Calculated properties

Calculations on carbon-site germanium in Si₂(CN₂)N₂ (space group #41) with r2SCAN with HSE06 band edges (remark: further charges may be stable) yield a zero phonon line (electron capture at charge 0) of 2.98 eV, a relaxation energy (electron capture at charge 0) of 1.64 eV, a mean phonon energy (electron capture at charge 0) of 66 meV, a lower bound on the Huang Rhys factor (electron capture at charge 0) of 25.0, a classical barrier to nonradiative capture (electron capture at charge 0) of 0.28 eV and an emission peak if radiative (electron capture at charge 0) of 1.34 eV.
Calculations on the (112) surface of YSc2Zn (space group Immm) (ending in Sc over YZn) with DFT (r2SCAN) yield a surface energy of 1.21 J/m².